DFT results

optB88-vdW run on ZrSeS in Cm, #8 (remark: doubtful: it includes the strain energy of another functional's geometry) finished: enthalpy of mixing ΔH_mix from the P63mc end members ZrS2 and ZrSe2 = 3.944 meV atom⁻¹